{"formula": "amorphous InGaZnO4 of low density (5.53 g/cm³)", "case": "Zn atom (with a share of the trapped electrons; neighbours O at 2.00, 2.07 and 2.21 Å; nearest metal Zn at 2.49 Å; 4.1 Å from the defect) at interstitial H (charge -1; as a hydroxyl; nearest metals Ga at 2.4 Å, Zn at 2.5 Å, Zn at 2.5 Å, Zn at 2.9 Å and Ga at 3.1 Å)", "xc": "LAK on r2SCAN geometries", "remark": "such values missed their lab check; a learned potential made the glass; it may ionize in a larger cell; metals trap two of the electrons, and in HSE06 such forms are almost never as stable as charge +1; includes a lasting rearrangement of the glass", "nuclear quadrupole coupling constant C_Q of ⁶⁷Zn [MHz]": 22.0, "quadrupolar asymmetry parameter ηQ": 0.54}